Calculations on N adatom on N-precovered (10.7 per nm²), Al-terminated Al3Ti(110) (lateral cell area: 1.4 nm²) with r2SCAN+rVV10//rev-vdW-DF2 (remark: the same calculation in rev-vdW-DF2 missed its lab check on clean surfaces; the surface itself rearranges) yield a formation energy (against NH3(g) and H2(g)) of -1.54 eV and a change in adsorption energy from the clean surface (positive if weaker) of -1.14 eV.
With HISS, we obtain for O vacancy near the amorphous HfO2/amorphous Al2O3 interface (3-coordinated site (all Al) in a-Al2O3, 5.0 Å away from interface 1, E_F at the top of the a-HfO2 valence band, μ set by molecular O2) (remark: one site in one model; includes a wider rearrangement of the stack; a lower state of another sort isn't counted; not converged with the cell's size; an unsure charge correction; a lower structure may be missing; not checked against measurements) a formation energy (charge +2) of -1.28 eV.